When an O atom (bonded to 1 In, 1 Ga and 1 Zn at 1.82 to 2.11 Å) in InGaZnO4 quenched into the amorphous state at 270 K ps⁻¹ (defect-free, quenched sample 6) is calculated with HSE06 on r2SCAN geometries (remark: such values missed their lab check; a learned potential made the glass), the NQCC C_Q for ¹⁷O is 5.63 MHz.